Simulation summary

| Compound | Space group | System | Theory | Remark | Result |
|---|---|---|---|---|---|
| orthorhombic Hg3S2Se | Cmc2_1 | - | r2SCAN+D4 | - | volume 26.9 Å³/atom |
| tetragonal Zn2SrGe2 | P4/nmm | (100) surface plane, thickness t = 4.3 Å | r²SCAN | - | mean distance to the nearest neighbour 2.658 Å; distance between the film's outermost nuclei 2.700 Å; shortest distance between two atoms 2.507 Å |
| rhombohedral V2Nb2C3 | R3m | W_{Nb} (6-fold site), 1/8 substitution | GGA-PBEsol | - | density of states within about 0.4 eV of the Fermi level 0.552 states/eV per atom |
| tetragonal Al2PtSrSi | I4mm | - | SCAN+rVV10 | - | density of states within about 0.2 eV of the Fermi level 0.341 states/eV per atom |
| orthorhombic TiPtNi3Si3 | Cmm2 | - | GGA-PBEsol | - | density of states within about 0.4 eV of the Fermi level 0.527 states/eV per atom |
| SrRuSi2 | P21/m | - | HSE | doubtful: it includes the strain energy of another functional's geometry | energy of formation -0.62 eV/atom |
| LiSr3NbO6 | R-3c | Pt substituting for Li, 1 in 4 | HSE | doubtful: it includes the strain energy of another functional's geometry | substitution energy 4.22 eV |
| trigonal Fe2RuCa3O9 | P-3m1 | - | SevenNet-0 (machine-learned potential) | - | highest zone-centre vibration of the computed cell 727.6 cm⁻¹ |
| SrAu2AgAl2 | P-3m1 | - | GGA-PBEsol | - | elastic constant C33 87.68 GPa; elastic constant C44 30.40 GPa; Poisson's ratio (Hill average) 0.288; longitudinal speed of sound in a polycrystal 3.797 km/s; transverse speed of sound in a polycrystal 2.073 km/s; elastic Debye temperature 250.9 K |
| IrAl2 | Cmcm | (001) surface, 12.4 Å film | GGA-PBEsol | - | density of states within about 0.2 eV of the Fermi level 0.331 states/eV per atom |
| monoclinic InCuMg4 | C2/c | (100) surface plane, thickness t = 7.6 Å | MACE-MPA-0 (machine-learned potential) | - | surface energy 0.75 J/m2 |
| orthorhombic Cu5PdY6 | Cmmm | - | r²SCAN | - | lattice constant a 4.899 Å; lattice constant b 14.71 Å; lattice constant c 6.959 Å; density 6.340 g/cm³; mean distance to the nearest neighbour 2.979 Å; shortest distance between two atoms 2.971 Å |
| tetragonal Al2CuCoIr2Ti2 | P-4m2 | neutral V_{Ir} (site 2 of 2), supercell of 32 atoms | r²SCAN | - | density of states within about 0.4 eV of the Fermi level 0.468 states/eV per atom; spin polarisation near the Fermi level 29.35 %; net spin moment of the cell 5.471 μB; largest spin moment on one atom 1.515 μB |
| Cs2Zn2STe2 | C2/m | - | GGA-PBEsol | - | calculated band gap 1.43 eV |
| rhombohedral Ga4CuNi2Y | R-3m | - | r2SCAN+rVV10 | - | volume 15.1 Å³/atom |
| Eu2Zn4Si3Ge | Amm2 | - | BLYP+U+SOC | - | density of states within about 0.4 eV of the Fermi level 0.269 states/eV per atom; largest spin moment on one atom 6.695 μB; largest orbital moment on one atom, in size 0.036 μB |
| AlS | C2/m | - | DFT-LDA | - | calculated band gap 1.33 eV |
| tetragonal Ni8Pt | I4/mmm | - | GGA-PBEsol | - | lattice constant a 7.484 Å; lattice constant c 3.527 Å; density 11.17 g/cm³; mean distance to the nearest neighbour 2.438 Å; shortest distance between two atoms 2.427 Å |
| trigonal Sn2SrSe3 | P-3m1 | (10-10) surface plane, thickness t = 3.7 Å | WC | - | calculated band gap 0.55 eV |
| tetragonal InZnZr2 | I4/mmm | (100) surface plane, thickness t = 6.5 Å | r²SCAN | - | mean distance to the nearest neighbour 2.983 Å; distance between the film's outermost nuclei 4.738 Å; shortest distance between two atoms 2.956 Å |
| TiTa2NbMo4 | R-3m | (11-20) surface, 11.3 Å film | r²SCAN | - | mean distance to the nearest neighbour 2.726 Å; distance between the film's outermost nuclei 9.023 Å; shortest distance between two atoms 2.680 Å |
| triclinic ordered CdS0.5Se0.125Te0.375 | P1 | neutral V_{Cd} (site 8 of 8), supercell of 32 atoms | r²SCAN | - | calculated widest gap near the Fermi level 1.137 eV; calculated gap between filled and empty levels 0.000 eV |
| orthorhombic In2NiY | Cmcm | (001) surface plane, thickness t = 10.9 Å | GGA-PBEsol | - | surface energy 1.46 J/m2 |
| monoclinic Cu2RbFrTe2 | Cm | - | GGA-PBEsol | - | hole mass (harmonic mean over directions) 0.401 m_e; shear modulus (Hill average) 8.95 GPa; Young's modulus (Hill average) 23.56 GPa; Poisson's ratio (Hill average) 0.316; longitudinal speed of sound in a polycrystal 2.406 km/s |
| tetragonal NiYB4 | I4/mmm | neutral V_{Y} (site 2 of 2), 24-site supercell, all Δμ = 0 relative to the elemental phases | r2SCAN-L | doubtful: it includes the strain energy of another functional's geometry | defect formation energy 4.72 eV |
| monoclinic ordered WS1.5Te0.5 | P2/m | - | rev-vdW-DF2 | - | energy of formation -0.71 eV/atom |
| tetragonal EuHBr | P4/nmm | - | HSE | - | calculated widest gap near the Fermi level 2.036 eV; calculated gap between filled and empty levels 2.036 eV; largest spin moment on one atom 6.716 μB |
| gamma-MoC | P-6m2 | Si substituting for C, 1 in 18 | r²SCAN | - | lattice constant a 2.936 Å; lattice constant c 2.844 Å; mean distance from the doped site to its 6 nearest neighbours 2.327 Å; change in volume per atom 2.688 % |
| monoclinic BaSI | C2/m | (010) surface plane, thickness t = 9.5 Å | PET-OMat-S (machine-learned potential) | - | surface energy 0.22 J/m2 |
| orthorhombic In2PtSc | Cmcm | - | PET-MAD-S 1.6 (machine-learned potential) | - | bulk modulus 92 GPa |
| tetragonal GaPd14Mn | P4/mmm | - | r²SCAN | - | lattice constant a 5.525 Å; lattice constant c 7.772 Å |
| rhombohedral AuV6 | R-3 | (10-10) surface plane, thickness t = 16.1 Å | r²SCAN | - | mean distance to the nearest neighbour 2.468 Å; distance between the film's outermost nuclei 15.19 Å; shortest distance between two atoms 2.367 Å |